{"formula": "4H-silicon carbide", "sg": "P6₃mc", "case": "pair made of an oxygen interstitial and a beryllium dopant on a silicon site, 4H polytype, charge -1, spin 1/2, on the quasi-cubic site of Si, about Cs symmetry, nucleus: C with 4 Si at 1.85 to 1.90 Å, 2.82 Å from the atom with the most spin, mean of 2 alike", "xc": "PBEsol on HSE06 geometries", "carbon-13 contact hyperfine coupling [MHz]": 10.3, "anisotropic ¹³C HFC A_aniso (A∥ = A_iso + 2A_aniso) [MHz]": 2.66, "net unpaired spin inside the atomic Voronoi polyhedron [electrons]": 0.023}
{"formula": "cubic diamond (carbon)", "case": "pair made of substitutional tin and substitutional boron, charge 0, spin 1/2, about C3v symmetry, nucleus: C with 4 C at 1.52 to 1.55 Å, 2.21 Å from the atom with the most spin, mean of 3 alike", "xc": "PBEsol on HSE06 geometries", "carbon-13 contact hyperfine coupling [MHz]": 32.9, "anisotropic ¹³C HFC A_aniso (A∥ = A_iso + 2A_aniso) [MHz]": 5.19, "net unpaired spin inside the atomic Voronoi polyhedron [electrons]": 0.043}